| formula | space group | theory | theoretical minimum direct energy gap [eV] |
|---|---|---|---|
| Cd$_2$Pb$_2$SSe$_2$Te | Amm2, orthorhombic | HSE06 | 1.605 |